compound & space group & system & theory & remark & maximum PF/τ at 300 K [×10¹⁰ W/(m K² s)] & maximum PF/τ at 600 K [×10¹⁰ W/(m K² s)] & maximum PF/τ at 900 K [×10¹⁰ W/(m K² s)] \\
\hline
NaBaBO3 & C2/m & electrons & r2SCAN with spin–orbit coupling & - & 3.4 & 9.2 & 16 \\
apatite-type Sr$_{5}$(AsO$_{4}$)$_{3}$F & - & holes in the valence band & HSE06 with spin–orbit coupling & The holes are so heavy that they may hop rather than move in bands, which the calculation assumes & 4.0 & 5.3 & 5.2 \\
double perovskite Ba$_{2}$DyNbO$_{6}$ & - & holes in the valence band & r2SCAN with spin–orbit coupling & - & 35 & 63 & 77 \\
calcite-type AlBO$_{3}$ & No. 167 & holes in the valence band & HSE06 with spin–orbit coupling & - & 15 & 43 & 63 \\